Calculated properties

We ran r²SCAN+D3(BJ) on Cu3NO4 (space group P-3m1) (remark: doubtful: the gap is so narrow that the bands may be inverted) and found that its hole effective mass (harmonic mean over directions) is 2.804 m₀. We ran HSE06 hybrid DFT on rhombohedral BaSrTi2O6 (space group #160) (remark: doubtful) and found that its hole effective mass (harmonic mean over directions) is 1.132 m₀. When tetragonal Cs2NiBr5 (space group #123) is calculated with r²SCAN+rVV10 (remark: doubtful), the hole effective mass (harmonic mean over directions) is 1.085 m₀. When rhombohedral CdS (space group #160) (+1.5% uniaxial strain along [1-100]) is calculated with DFT (PBEsol), the hole effective mass (harmonic mean over directions) is 0.319 m₀, the total energy per atom referenced to zero strain is 0.755 meV per atom and the axial stress under uniaxial loading (tensile positive) is 0.759 GPa. In experiments on unstrained CdS (wurtzite, P63mc), the hole mass is 0.8 m_e. We ran rMS-RPBEl on monoclinic As2SSe2 (space group #12) (at 1 GPa) and found that its hole effective mass (harmonic mean over directions) is 0.430 m₀ and its median of the energy distribution of optical transitions is 2.881 eV. We ran vdW-DF-cx on monoclinic Se3S2 (space group #9) and found that its hole effective mass (harmonic mean over directions) is 1.421 m₀. We ran r²SCAN+D3(BJ) on C14H8N2 (space group P21) (at 3 GPa) (remark: doubtful: two programs disagree under rVV10) and found that its hole effective mass (harmonic mean over directions) is 1.795 m₀. We ran rVV10 on orthorhombic C2H6Cl5SeTa (space group #36) (at 0.5 GPa) and found that its hole effective mass (harmonic mean over directions) is 3.244 m₀. When tetragonal MgCd2Hg2Se5 (space group #119) is calculated with WC (remark: doubtful: the gap is so narrow that the bands may be inverted), the hole effective mass (harmonic mean over directions) is 0.083 m₀. We ran r2SCAN meta-GGA on Ba2HgMoO6 (space group Fm-3m) (remark: doubtful) and found that its hole effective mass (harmonic mean over directions) is 0.571 m₀. When tetragonal AlB4N5 (space group #82) (-3% uniaxial strain along [001]) is calculated with GFN1-xTB (tight binding), the hole effective mass (harmonic mean over directions) is 0.914 m₀, the total energy per atom referenced to zero strain is 8.483 meV per atom and the axial stress under uniaxial loading (tensile positive) is -12.98 GPa. We ran DFT-LDA on HfSn2PtSe8 (space group P2/m) (remark: doubtful: the gap is so narrow that the bands may be inverted) and found that its hole effective mass (harmonic mean over directions) is 0.431 m₀.